Crystal, Symmetry, System, experiment, Method, Remark, Static dielectric constant ε0
GeSiO4, Cmmm, +0.5% biaxial strain in the (100) plane, -, PBE, -, 14
GaAl₂As₃, P3m1, lattice parameters set to GaAl₂P₃ values, -, PBEsol, -, 12
orthorhombic BaCl2, Pnma, -0.75% biaxial strain in the (100) plane, "unstrained BaCl2 (Pnma): static permittivity 11.44 (291 K, at 63 MHz, powder value converted to compact solid, high-frequency powder measurement)", PBEsol, -, 10
α-Si3N4, P31c, -1.5% biaxial strain in the (10-10) plane, "unstrained Si3N4 (α, P31c): static permittivity 7.68 (CVD, at 35 GHz, density 3.15 g/cm3)", PBEsol, -, 8
tetragonal LiH₂N, -, under biaxial strain of -1.5% in the (110) plane, -, r²SCAN, -, 6
AlGa3O6, R3, -1.5% biaxial strain in the (0001) plane, -, PBE, -, 14
otavite (CdCO3), R-3c, +3% biaxial strain in the (0001) plane, -, PBEsol, -, 10
wurtzite-derived zinc silicon nitride, -, uniaxial strain ∥ [100]: +1.5%, -, PBEsol, -, 10
Cu₂GaAlO₄, P-3m1, -, -, PBEsol, -, 10
GaAl₅N₆, P31m, under biaxial strain of -2% in the (11-20) plane, -, PBE, -, 9
ordered Mg₀.₅Zn₀.₅O, P3m1, -, -, PBE, -, 8
t-hafnium dioxide, -, "biaxially strained by -3% in the (001) plane, cell otherwise fixed", unstrained HfO2 (phase not stated): static permittivity 25 (298 K), PBEsol, doubtful, 29
zinc-blende ZnTe, -, "biaxially strained by +2% in the (111) plane, cell otherwise fixed", "unstrained ZnTe (zincblende, F-43m): static permittivity 10.1 (single crystal, clamped)", PBE, doubtful, 13
lanthanum copper oxyselenide, P4/nmm, "biaxially strained by -2.4% in the (001) plane, cell otherwise fixed", -, PBEsol, -, 18
GeS2, P42/nmc, -3% biaxial strain in the (001) plane, -, PBE+D3(BJ), -, 9
GaAl2BAs4, Pmm2, -, -, PBEsol, doubtful, 14